Simulation summary

Q: What does DFT-HSE06 give for In4Al2PBi5 [P3m1]?
A: The ΔE$_f$ is -0.02 eV/atom.

Task: estimate the SevenNet-0 (machine-learned potential) result for Bi$_6$O$_8$S [#148].
Answer: ΔE$_f$ -1.16 eV/atom